Computed values

La3TaS7 (space group Cmcm), +2% biaxial strain parallel to (001)
functional: HSE06 hybrid DFT
calculated lowest direct band-gap energy E_dir: 1.985 eV
total energy per atom referenced to zero strain: 7.594 meV/atom
mean in-plane stress (negative in compression): 2.540 GPa

KHSe (space group P2_1/m), in the RbHSe lattice
functional: PBE0
calculated lowest direct band-gap energy E_dir: 4.153 eV
isotropic shear modulus μ (Hill approximation): 3.49 GPa
E_Hill: 8.82 GPa
νH: 0.263
longitudinal sound speed in the polycrystalline material: 2.228 km/s
aggregate shear-wave velocity VS: 1.263 km/s

SnZnSe2, ultrathin sheet
functional: r2SCAN meta-GGA
calculated lowest direct band-gap energy E_dir: 1.667 eV

PbTiGeO5 (space group C2/c)
functional: HSE06 hybrid DFT
calculated lowest direct band-gap energy E_dir: 3.201 eV

C20H10N4S2 (space group P-1)
functional: rVV10
calculated lowest direct band-gap energy E_dir: 0.835 eV

MgCdHgTe3 (space group C2221)
functional: SG4
calculated lowest direct band-gap energy E_dir: 0.681 eV

lead-tin yellow type I (space group Pnma)
functional: HSE06 hybrid DFT
calculated lowest direct band-gap energy E_dir: 3.329 eV

ZrSnSe2S2 (space group P-4), at a pressure of 4.5 GPa
functional: HSE06@PBE
calculated lowest direct band-gap energy E_dir: 1.803 eV